DFT results

Formula, Space group, System, Theory, Remark, Calculated E_g [eV]
ScGeBiTe4, R3m, "sheet, 1 layer", HSE06, -, 1.28
Ni3Sb, Pm-3m, -, HSE03, -, 0.00
tetragonal TiRu2Ni, #123, -, HSE06, -, 0.00
NiWP2, P63/mmc, "(10-10) surface, 8.6 Å film", HSE06, -, 0.00
tetragonal MoRu3Al2, #123, "(1 1 0) face, film 8.4 angstroms in thickness", HSEsol, -, 0.00
GaO, Immm, "(010) surface, 6.0 Å film", SCAN+rVV10, -, 2.33
monoclinic CrPS3Te, #12, "ultrathin sheet, 2L", HISS, -, 1.94
Cd4HgSSe4, Imm2, -, vdW-DF2, doubtful: the gap is so narrow that the bands may be crossed or inverted, 0.06